First-principles data

SrMgRh2Ga2 (P-3m1) was studied in r2SCAN meta-GGA, where its N_4d(E_F) of Sr in states/(eV·Sr atom) equals 0.32, its N_4d(E_F) of Rh in states/(eV·Rh atom) equals 0.29, its N_4s(E_F) of Ga in states/(eV·Ga atom) equals 0.048 and its N_4p(E_F) of Ga in states/(eV·Ga atom) equals 0.44.
YCoC (P4/mmm) was studied in r2SCAN meta-GGA, where its N_4d(E_F) of Y in states/(eV·Y atom) equals 0.17, its N_3d(E_F) of Co in states/(eV·Co atom) equals 0.62 and its N_2p(E_F) of C in states/(eV·C atom) equals 0.13.